formula	space group	system	theory	energy difference ΔE with respect to the unstrained lattice [meV/atom]	average in-plane stress (tensile positive) [GPa]
Sc2Pd3Ag	P4mm	-2% biaxial strain in the (001) plane	MACE-MPA-0 (machine-learned potential)	5.965	-2.721